Computed values

compound & symmetry & method & result \\
\hline
ordered PbCdSn₂Te₀.₅S₃.₅ & Cm, monoclinic & DFT-PBEsol & ρ 6.165 g cm⁻³; nearest-neighbor distance averaged over all atoms 2.721 angstrom; lattice constant a 14.45 angstrom; lattice constant b 8.138 angstrom; c-axis lattice parameter 8.110 angstrom; interaxial angle β in the conventional cell 124.1 ° \\
Ni₄Au₂CuAgPb₈ & C2/m, monoclinic & DFT-r2SCAN & ρ 12.01 g cm⁻³; nearest-neighbor distance averaged over all atoms 2.665 angstrom; lattice constant a 10.64 angstrom; lattice constant b 8.608 angstrom; c-axis lattice parameter 9.117 angstrom; interaxial angle β in the conventional cell 125.6 ° \\
AgBSe₂ & I4̄2d, tetragonal & DFT-r2SCAN & ρ 6.011 g cm⁻³; nearest-neighbor distance averaged over all atoms 2.230 angstrom; lattice constant a 5.783 angstrom; c-axis lattice parameter 9.140 angstrom; average distance from Ag to its 4 nearest neighbors 2.653 angstrom \\
Ba₃SrTaNbO₉ & P3m1, trigonal & DFT-PBEsol & ρ 6.570 g cm⁻³; nearest-neighbor distance averaged over all atoms 2.160 angstrom; lattice constant a 5.906 angstrom; c-axis lattice parameter 7.677 angstrom; average distance from Nb to its 3 nearest neighbors 1.885 angstrom; average distance from Ta to its 3 nearest neighbors 1.906 angstrom \\